Calculated properties

According to r2SCAN+rVV10 shifted to the HSE06 gap, triclinic PdTi$_{2}$S$_{6}$ (P-1) has a computed onset above band gap of 0.16 eV, an onset of direct absorption at 10 per μm of 1.51 eV, a direct absorption at 589 nm of 16 per μm and an efficiency of an ideal solar cell 0.5 μm thick by direct absorption of 27.1 %.
According to r2SCAN, tetragonal La$_{2}$NiRh$_{4}$Ge$_{3}$ (P-4m2) has an electrons per atom (filled shells, Rh 4d) of 8.4, a band centre from the Fermi level (filled shells, Rh 4d) of -2.80 eV, an electrons per atom (filled shells, Ge 4s) of 1.4, a band centre from the Fermi level (filled shells, Ge 4s) of -9.27 eV, an electrons per atom (filled shells, Ge 4p) of 2.8 and a band centre from the Fermi level (filled shells, Ge 4p) of -3.53 eV.
At the r2SCAN level, tetragonal LaZn$_{2}$Ga$_{2}$ (I4/mmm) shows a mean Bader charge (La) of 1.47 e, a mean Bader charge (Zn) of -0.39 e and a mean Bader charge (Ga) of -0.34 e.
According to r2SCAN, monoclinic Co$_{2}$Te$_{5}$ (C2/c) has a mean spins with what they induce (Co) of 0.48 μB.
According to r2SCAN, tetragonal Ba$_{2}$AgAl$_{4}$Si$_{3}$ (P-4m2) has a mean interband ε2 from 800 to 2500 nm of 31.
According to r2SCAN, Ca3Mg2Sn4 (C2/m) has an electrons per atom (filled shells, Sn 5s) of 1.6, a band centre from the Fermi level (filled shells, Sn 5s) of -7.47 eV, an electrons per atom (filled shells, Sn 5p) of 3.8 and a band centre from the Fermi level (filled shells, Sn 5p) of -2.22 eV.
According to r2SCAN, tetragonal LaRu$_{2}$As$_{2}$ (I4/mmm) has a wavelength (dip in reflectance) of 620 nm and a reflectance (dip in reflectance) of 44 %.
According to r2SCAN shifted to the HSE06 gap, rhombohedral RbNa$_{2}$InF$_{6}$ (R3) has an onset of direct absorption at 1 per μm of 7.48 eV, a computed onset above band gap of 0.18 eV, an onset of direct absorption at 10 per μm of 8.05 eV, a direct absorption at 589 nm of 0.00 per μm and an efficiency of an ideal solar cell 0.5 μm thick by direct absorption of 0.0 %.